First-principles data

We ran harmonic transition-state theory on r2SCAN+rVV10//rev-vdW-DF2 on the surface reaction CHCHCO_ads → CCHCO_ads + H_ads on single-crystal Ru(0001) (remark: the same calculation in rev-vdW-DF2 missed its lab check on barriers) and found that its log10 of the forward rate constant in s⁻¹ (200 °C) is 10.2, its log10 of the forward rate constant in s⁻¹ (300 °C) is 10.7, its log10 of the forward rate constant in s⁻¹ (400 °C) is 11.1 and its log10 of the backward rate constant in s⁻¹ (300 °C, per site at unit coverages) is 7.9.